Task: estimate the r2SCAN on r2SCAN+rVV10 geometries result for a free-standing (101) film of 8 cation layers cut from polar orthorhombic (Pca21) ZrO2 (polar axis c, at -3% biaxial strain, with 1 × (OH⁻ added on the positive face and H⁺ added on the negative face) per 35 Å² cell) (remark: not checked against measurements; rough, as the bare film leaves this phase).
Answer: energy change from the bare film (per pair of charges put on the faces, taking up H2O, negative if favorable) -2.541 eV

Q: What does LDA on r2SCAN+rVV10 geometries give for a free-standing (001) film of 6 cation layers cut from polar orthorhombic (Pca21) HfO2 (polar axis c, with 2 × (OH⁻ added on the positive face and H⁺ added on the negative face) per 26 Å² cell, faces named by its polarization as cut) (remark: not checked against measurements; the film left that phase as it relaxed, and what it became depends on the search; rough, as the bare film leaves this phase)?
A: The energy change from the bare film (per pair of charges put on the faces, taking up H2O, negative if favorable) is -2.544 eV.

Task: estimate the r2SCAN+rVV10 result for an unsupported (001) nanosheet comprising 6 cationic layers of orthorhombic Pca21-Hf0.5Zr0.5O2 (polar axis c, Hf and Zr in alternate planes, with 1 × (O replaced by N on the positive face and H⁺ added on the negative face) per 26 Å² cell) (remark: not checked against measurements; rough, as the bare film leaves this phase).
Answer: energy change from the bare film (per pair of charges put on the faces, taking up NH3 and giving off H2O, negative if favorable) 2.497 eV